Calculated properties

With r2SCAN meta-GGA, we obtain for trigonal Ti2SnO6 [P-31m] a highest directional κ_L at 300 K (r2SCAN) of 8.29 W/m-K.
Calculations on orthorhombic YScSe3 [Pnma] (temperature: 300) with Boltzmann equation in PET-MAD, on a structure that the potential relaxed and DFT didn't yield a wave-like tunneling fraction of κ_L at 300 K from the Boltzmann transport equation with a machine learning potential of 16.89 %, a Γ_4ph/Γ_total of heat-carrying modes (300 K, BTE, ML potential) of 14.8 %, a κ-weighted median phonon MFP (MLIP, BTE, 300 K) of 8.2 nm, an a-axis lattice thermal conductivity at 300 K (BTE, machine-learned potential) of 1.77 W/m-K, a κ_L along b at 300 K (BTE, MLIP) of 1.67 W/m-K and a c-axis phonon thermal conductivity κ_ph at T = 300 K (Boltzmann transport equation, MLFF) of 1.63 W/m-K.